DFT results

Q: What does ωB97X-D3(BJ) give for gaseous Zr(GeH3)(NMe2)3⁻ (doublet, anion of: tris(dimethylamido)(germyl)zirconium)?
A: The widest angle at zirconium between two Zr–N bonds is 115 degrees.